First-principles data

Ti6BP2 [P-62m, hexagonal] | r2SCAN meta-GGA | E_form: -1.03 eV per atom
V2Ru [P-3m1, trigonal], (10-11) surface, 10.7-Å-thick slab | HSE12s | average DOS within approximately ±0.2 eV of the Fermi level: 0.636 states/eV per atom
Ta10Ge7 [P-31m, trigonal], Sn-for-Ge substitution (Sn(Ge)) (6-fold site), substituted fraction x = 1/14 | mBEEF (remark: doubtful: it includes the strain energy of another functional's geometry) | substitution energy E_sub: 2.41 eV
Ag [Fm-3m], (311) surface, 4.9 Å film | DFT (PBEsol) | vacuum work function: 4.34 eV [lab value: Ag (Fm-3m): work function = 4.64 eV]
RbGaP [C2/m, monoclinic], (010) surface, 9.9-Å-thick slab | r2SCAN meta-GGA | calculated band gap: 0.70 eV
Cu3AsSe4 [I-42m] | SOGGA11 | average DOS within approximately ±0.4 eV of the Fermi level: 0.388 states/eV per atom
W3S4Te2 [Cm, monoclinic], Se-for-Te substitution (Se(Te)) (site 1 of 2), substituted fraction x = 1/6 | HSE06+D3(BJ) | calculated largest eigenvalue gap in the neighborhood of the Fermi level: 1.116 eV | calculated E_LUMO − E_HOMO: 1.116 eV
Ga6P2As3Sb [Cm, monoclinic], (010) surface, 12.0-Å-thick slab | mBEEF | E_vac − E_CBM: 3.95 eV
SrMg2Rh2 [P4/mbm, tetragonal], (100) surface, 3.9-Å-thick slab | optB88-vdW (remark: doubtful: it includes the strain energy of another functional's geometry) | E_surf: 1.43 J/m2
Y2RuIr3Si4 [C222, orthorhombic] | vdW-DF-cx | average DOS within approximately ±0.4 eV of the Fermi level: 0.495 states/eV per atom
LaAlTa2O8 [Cm], neutral Al interstitial, 24-atom cell | DFT (PBEsol) | total spin magnetic moment of the cell: 0.994 Bohr magnetons | highest spin magnetic moment among all atomic sites: 0.183 Bohr magnetons
PbSnSSe [Cm], (010) surface, 6.3 Å film | HSE06 hybrid DFT | E_vac − E_CBM: 3.99 eV
WMo2STe4Se [Cm] | rev-vdW-DF2 | E_form: -0.38 eV per atom
lithium hexafluoroplumbate [P-31m, trigonal], (11-20) surface, 10.1-Å-thick slab | vdW-DF3-opt2 | calculated band gap: 0.59 eV
La3Ga3Al [P-1, triclinic], neutral La vacancy (V(La)) (next to 7 Ga and 4 La), supercell size: 28 atoms, reference: pure elements | HSE06 hybrid DFT (remark: doubtful: it includes the strain energy of another functional's geometry) | defect formation enthalpy ΔHf: 3.10 eV
BaSbGaS4 [P21/m, monoclinic], Zn-for-Ga substitution (Zn(Ga)), substituted fraction x = 1/4 | PBEsol+D3(BJ) (remark: doubtful: it includes the strain energy of another functional's geometry) | substitution energy E_sub: 1.37 eV